With r²SCAN, we obtain for trigonal RhRuF<sub>6</sub> (space group #149) a zz component of the Rh electric-field-gradient tensor in its principal axis system of -0.182 ×10²¹ V/m², an EFG asymmetry parameter η at the Rh site of 0.08, a zz component of the Ru electric-field-gradient tensor in its principal axis system of 18.4 ×10²¹ V/m², an EFG asymmetry parameter η at the Ru site of 0.01, an absolute value of eQV_zz/h at the ruthenium nucleus of 204 MHz and a highest zero-field quadrupole resonance frequency of the Ru nuclei of 61.3 MHz.
With r²SCAN, we obtain for tetragonal La<sub>2</sub>NiIrGa (space group #129) a zz component of the Ni electric-field-gradient tensor in its principal axis system of -0.36 ×10²¹ V/m², an EFG asymmetry parameter η at the Ni site of 0.00, an absolute value of eQV_zz/h at the nickel nucleus of 1.40 MHz, a highest zero-field quadrupole resonance frequency of the Ni nuclei of 0.699 MHz, a zz component of the Ga electric-field-gradient tensor in its principal axis system of 3.65 ×10²¹ V/m² and an EFG asymmetry parameter η at the Ga site of 0.00.
With r²SCAN, we obtain for orthorhombic YPdScSe<sub>3</sub> (space group #63) a zz component of the Y electric-field-gradient tensor in its principal axis system of 3.94 ×10²¹ V/m², an EFG asymmetry parameter η at the Y site of 0.77, a zz component of the Sc electric-field-gradient tensor in its principal axis system of 0.89 ×10²¹ V/m², an EFG asymmetry parameter η at the Sc site of 0.87, an absolute value of eQV_zz/h at the scandium nucleus of 4.75 MHz and a highest zero-field quadrupole resonance frequency of the Sc nuclei of 0.936 MHz.
Calculations on Rb2NaReO4 (space group I-4) with r²SCAN yield a zz component of the Na electric-field-gradient tensor in its principal axis system of 0.09 ×10²¹ V/m², an EFG asymmetry parameter η at the Na site of 0.00, an absolute value of eQV_zz/h at the sodium nucleus of 0.226 MHz, a highest zero-field quadrupole resonance frequency of the Na nuclei of 0.113 MHz, a zz component of the Re electric-field-gradient tensor in its principal axis system of 51.6 ×10²¹ V/m² and an EFG asymmetry parameter η at the Re site of 0.00.
Calculations on trigonal Ba<sub>2</sub>NiFe<sub>10</sub>Sn<sub>2</sub>O<sub>22</sub> (space group #164) with r2SCAN+U yield a zz component of the Ba electric-field-gradient tensor in its principal axis system of -0.165 ×10²¹ V/m², an EFG asymmetry parameter η at the Ba site of 0.00, an absolute value of eQV_zz/h at the barium nucleus of 0.940 MHz, a highest zero-field quadrupole resonance frequency of the Ba nuclei of 0.470 MHz, a zz component of the Ni electric-field-gradient tensor in its principal axis system of 0.79 ×10²¹ V/m² and an EFG asymmetry parameter η at the Ni site of 0.00.
Calculations on tetragonal Ba<sub>2</sub>ZnAl<sub>4</sub>Si<sub>3</sub> (space group #115) with r²SCAN yield a zz component of the Ba electric-field-gradient tensor in its principal axis system of -2.13 ×10²¹ V/m², an EFG asymmetry parameter η at the Ba site of 0.06, an absolute value of eQV_zz/h at the barium nucleus of 12.2 MHz, a highest zero-field quadrupole resonance frequency of the Ba nuclei of 6.08 MHz, a zz component of the Zn electric-field-gradient tensor in its principal axis system of -5.24 ×10²¹ V/m² and an EFG asymmetry parameter η at the Zn site of 0.00.
Calculations on orthorhombic FeRhPt<sub>3</sub> (space group #63) with r²SCAN yield a zz component of the Fe electric-field-gradient tensor in its principal axis system of -0.79 ×10²¹ V/m², an EFG asymmetry parameter η at the Fe site of 0.67, a zz component of the Rh electric-field-gradient tensor in its principal axis system of -2.87 ×10²¹ V/m² and an EFG asymmetry parameter η at the Rh site of 0.46.
With r²SCAN, we obtain for tetragonal V<sub>3</sub>Cr<sub>2</sub> (space group #139) a zz component of the Cr electric-field-gradient tensor in its principal axis system of 0.25 ×10²¹ V/m², an EFG asymmetry parameter η at the Cr site of 0.00, an absolute value of eQV_zz/h at the chromium nucleus of 0.890 MHz and a highest zero-field quadrupole resonance frequency of the Cr nuclei of 0.445 MHz.
With r2SCAN+U, we obtain for rhombohedral CoZrF6 (space group R-3) a zz component of the Co electric-field-gradient tensor in its principal axis system of 9.21 ×10²¹ V/m², an EFG asymmetry parameter η at the Co site of 0.00, an absolute value of eQV_zz/h at the cobalt nucleus of 93.5 MHz, a highest zero-field quadrupole resonance frequency of the Co nuclei of 20.0 MHz, a zz component of the Zr electric-field-gradient tensor in its principal axis system of -0.27 ×10²¹ V/m² and an EFG asymmetry parameter η at the Zr site of 0.00.
With r²SCAN, we obtain for triclinic SrBi<sub>6</sub>V<sub>4</sub>O<sub>20</sub> (space group #2) a zz component of the Sr electric-field-gradient tensor in its principal axis system of 4.19 ×10²¹ V/m², an EFG asymmetry parameter η at the Sr site of 0.90, an absolute value of eQV_zz/h at the strontium nucleus of 30.9 MHz and a highest zero-field quadrupole resonance frequency of the Sr nuclei of 4.80 MHz.
With r2SCAN+U, we obtain for monoclinic FeAlO(PO<sub>4</sub>) (space group #14) a zz component of the P electric-field-gradient tensor in its principal axis system of 1.38 ×10²¹ V/m² and an EFG asymmetry parameter η at the P site of 0.62.
With r2SCAN+rVV10, we obtain for monoclinic RbNaLaBr<sub>5</sub> (space group #15) a zz component of the Rb electric-field-gradient tensor in its principal axis system of -3.78 ×10²¹ V/m², an EFG asymmetry parameter η at the Rb site of 0.58, an absolute value of eQV_zz/h at the rubidium nucleus of 12.2 MHz, a highest zero-field quadrupole resonance frequency of the Rb nuclei of 6.43 MHz, a zz component of the Na electric-field-gradient tensor in its principal axis system of 0.50 ×10²¹ V/m² and an EFG asymmetry parameter η at the Na site of 0.50.
Calculations on CmHBr2 (space group P63/mmc) with r2SCAN+rVV10 yield a zz component of the H electric-field-gradient tensor in its principal axis system of -0.47 ×10²¹ V/m², an EFG asymmetry parameter η at the H site of 0.02, an absolute value of eQV_zz/h at the hydrogen nucleus of 0.033 MHz, a highest zero-field quadrupole resonance frequency of the H nuclei of 0.025 MHz, a zz component of the Br electric-field-gradient tensor in its principal axis system of 3.44 ×10²¹ V/m² and an EFG asymmetry parameter η at the Br site of 0.02.
With r²SCAN, we obtain for monoclinic BaPd(PO<sub>4</sub>)<sub>2</sub> (space group #12) a zz component of the Ba electric-field-gradient tensor in its principal axis system of -15.4 ×10²¹ V/m², an EFG asymmetry parameter η at the Ba site of 0.23, an absolute value of eQV_zz/h at the barium nucleus of 88.0 MHz, a highest zero-field quadrupole resonance frequency of the Ba nuclei of 44.4 MHz, a zz component of the P electric-field-gradient tensor in its principal axis system of -2.55 ×10²¹ V/m² and an EFG asymmetry parameter η at the P site of 0.19.
With r2SCAN+rVV10, we obtain for triclinic C<sub>24</sub>H<sub>44</sub>N<sub>2</sub>O<sub>4</sub> (space group #2) a zz component of the N electric-field-gradient tensor in its principal axis system of -9.15 ×10²¹ V/m², an EFG asymmetry parameter η at the N site of 0.46, an absolute value of eQV_zz/h at the nitrogen nucleus of 4.52 MHz and a highest zero-field quadrupole resonance frequency of the N nuclei of 3.91 MHz.
Calculations on monoclinic Ag<sub>3</sub>GaSe<sub>3</sub> (space group #14) with r²SCAN yield a zz component of the Ga electric-field-gradient tensor in its principal axis system of -5.29 ×10²¹ V/m², an EFG asymmetry parameter η at the Ga site of 0.37, an absolute value of eQV_zz/h at the gallium nucleus of 21.9 MHz and a highest zero-field quadrupole resonance frequency of the Ga nuclei of 11.2 MHz.